crystal & space group & case & theory & remark & result \\
\hline
short-circuited IrO$_2$(100)/Hf$_{0.5}$Zr$_{0.5}$O$_2$(001)/IrO$_2$(100) capacitor with a polar Pca2_1 film and O-terminated electrodes & - & 8 cation planes thick, ordered alloy, rutile IrO2 strained to fit the film, abrupt single-domain model, polarization counted from cubic fluorite, with 1/2 N added for each outermost cation at its top interface, polarized away from the top interface & PBEsol on r2SCAN+rVV10 geometries & not checked against measurements; an electrode reconstructed; the reference film became distorted at an interface & change in electron barrier height at the top interface relative to the stoichiometric interface -0.57 eV \\
gas-phase ion-pair formation e⁻ + TaCl4(hfac) → TaCl3(hfac)⁺ + Cl⁻ + e⁻ & - & hfac: hexafluoroacetylacetonato & PBE0-D3(BJ)//ωB97X-D3(BJ) & not checked against measurements & 0 K thermochemical threshold energy 7.15 eV \\
parallel CdI$_2$-type ZnBr$_2$-on-HfSe$_2$ bilayer in AbC AbC registry & - & stacking sequence read from the bottom up, capital letters denote anions, lattice-matched by strain & r2SCAN+rVV10 & not checked against measurements & van der Waals gap (distance between facing atomic planes) 3.217 Å; electrostatic potential offset between vacuum plateaus (top minus bottom) 91.1 mV; rigid-layer LBM frequency 27.3 cm-1; electron transfer from the bottom layer to the top layer -2.09 ×10¹² cm⁻² \\
Si & - & nearest-neighbor As$_\text{Si}$–Pt$_\text{Si}$ pair, total magnetic moment 0 μB for q = +1 and 1 μB for q = 0 & HSE & - & mass-weighted displacement ΔQ between charge states +1 and 0 1.63 amu^½ Å; maximum atomic displacement between charge states +1 and 0 0.11 Å \\
wurtzite AlN & P63mc & Li on Al's site next to Sc on Al's site, charge -1, spin 1/2, about Cs symmetry, nucleus: N with 2 Al at 1.85 Å, 1 Sc at 2.05 Å and 1 Li at 2.29 Å, with the most spin & r2SCAN on HSE06 geometries & in a test radical the isotropic part was over 25% off the all-electron value & a$_{iso}$(¹⁴N) 38.2 MHz; ¹⁴N dipolar HFCC A$_{dip}$ (A∥ = A$_{iso}$ + 2A_dip) 30.5 MHz \\
trigonal Al$_3$Ni$_2$ & P-3m1, No. 164 & migration of the carbon interstitial, along the fastest diffusion direction, in the (001) plane & PBEsol + harmonic transition-state theory on rescaled r2SCAN geometries and vibrations & not checked against measurements & log10 of the diffusion coefficient in m²/s at 400 °C -10.0; log10 of the diffusion coefficient in m²/s at 800 °C -8.9; log10 of the diffusion pre-exponential factor D$_0$ (m²/s) at 400 °C -7.0 \\
amorphous InGaZnO_x (In/Ga/Zn molar ratio 2/2/1) & - & O atom (of a hydroxyl; neighbours Zn at 2.08 Å (which has 4 O), Zn at 2.08 Å (5 O), In at 2.18 Å (5 O); H at 0.988 Å; 0.99 Å from the defect) at interstitial H (charge +1; as a hydroxyl; nearest metals Zn at 2.5 Å, Zn at 2.6 Å, Ga at 2.7 Å, In at 2.7 Å and In at 2.9 Å) & LAK with a full core hole on r2SCAN geometries & such values missed their lab check; a learned potential made the glass & defect-induced shift of the same atom's O K-edge onset 2.64 eV; shift of the intensity-weighted mean energy of the O K-edge absorption vs. the same atom with the defect absent 1.02 eV \\
a-Ga-Zn-O (cation ratio Ga:Zn = 1:1) & - & O atom (neighbours Ga at 1.85 Å (which has 4 O), Ga at 1.91 Å (4 O), Zn at 2.11 Å (4 O); 1.55 Å from the defect) at an O vacancy (charge +2; the missing O was bonded to 2 Ga and 2 Zn; nearest metals Ga at 1.8 Å, Ga at 2.0 Å, Zn at 2.1 Å, Zn at 2.6 Å and Zn at 3.4 Å) & LAK on r2SCAN geometries & such values missed their lab check; a learned potential made the glass & oxygen-17 quadrupolar coupling C_Q 4.63 MHz; asymmetry parameter η of the electric field gradient tensor 0.38 \\
ZrHfO$_4$ & Pc, No. 7 & nearest-neighbor W$_\text{Hf}$–Y$_\text{Zr}$ pair, polar orthorhombic phase, Hf and Zr in alternate (001) planes, charge -1, spin 1, about C1 symmetry, nucleus: W with 7 O at 1.96 to 2.28 Å, part of the defect and with the most spin & DD-PBE0 on HSE06 geometries & transition-metal guests' couplings missed their lab check; much of the isotropic part may be the PAW potential's error; the PAW potential made test molecules' isotropic parts too large; the orbital term is left out, and may be large; the isotropic part lacks core polarization & isotropic component of the ¹⁸³W hyperfine interaction -192 MHz \\
SiC & F-43m & Be on Si's site at the C core of the Lomer edge dislocation, Burgers vector 1/2⟨110⟩, line along ⟨110⟩, glide plane (001), core structure: 5/7 ring, one defect per 12.3 Å of line & r²SCAN & not checked against measurements; the crystal between the cell's cores is strongly sheared & ε(0/-2) − E$_{VBM}$,bulk at the core 0.94 eV; charge transition level ε(0/-1) in the bulk, relative to the VBM 0.18 eV; charge transition level ε(-1/-2) in the bulk, relative to the VBM 0.92 eV \\
amorphous InGaZnO_x (In/Ga/Zn molar ratio 1/4/1) & - & O atom (of a hydroxyl; neighbours Ga at 1.84 Å (which has 4 O), Zn at 2.05 Å (4 O); H at 0.981 Å; 0.98 Å from the defect) at interstitial H (charge +1; as a hydroxyl; nearest metals Ga at 2.4 Å, Zn at 2.5 Å, Ga at 3.1 Å, Ga at 3.2 Å and Ga at 3.3 Å), 1 eV broadening applied, energy calibrant: measured ZnO peak & r2SCAN with a full core hole & such values missed their lab check; a learned potential made the glass; includes a lasting rearrangement of the glass & oxygen K-edge photoabsorption onset (defined by σ reaching 0.25 Mb) 533.87 eV; E$_{centroid}$ (O K-edge XAS, 528–548 eV) 539.41 eV; energy of the 1st of 2 peaks in the oxygen K-edge X-ray absorption spectrum 537.1 eV; O K-edge absorption peak energy (2nd of 2 peaks) 545.5 eV \\
tetragonal TaTiN$_2$ & I4$_1$/amd, No. 141 & platinum diffusing by the vacancy mechanism, ordered compound, not a random alloy, X_N–V_N pair (X = migrating atom) & RPBE on r2SCAN geometries & not checked against measurements & impurity–vacancy binding energy (positive if attractive) 0.43 eV \\